First-principles data

With PBE, we obtain for LiTaSiO5 (Cc) a magnetization M of 0.0 Bohr magnetons per atom.
With PBE, we obtain for CaNi3 (R-3m) a magnetization M of 0.2 Bohr magnetons per atom.
With PBE, we obtain for Li2BaSi (Pmmn) a magnetization M of 0.0 Bohr magnetons per atom.
With r²SCAN, we obtain for LuRhGe2 (Immm) a magnetization M of 0.0 Bohr magnetons per atom.
Calculations on Rh2BeGe (Fm-3m) with r²SCAN yield a magnetization M of 0.0 Bohr magnetons per atom.
With r²SCAN+U, we obtain for RbKMnFe4O9 (P-1) a magnetization M of 0.2 Bohr magnetons per atom.
With r²SCAN, we obtain for Mn2Ir3(CN)7 (Cm) a magnetization M of 0.0 Bohr magnetons per atom.
Calculations on MgHgO2 (R-3m) with HSE06 yield a magnetization M of 0.0 Bohr magnetons per atom.